DFT results

ordered Rb4Si0.5Ge0.5O4 (P1, No. 1)
functional: DFT (PBEsol)
Rb4SiO4–Rb4GeO4 mixing energy (P-1 endmembers as reference): 0.796 meV per atom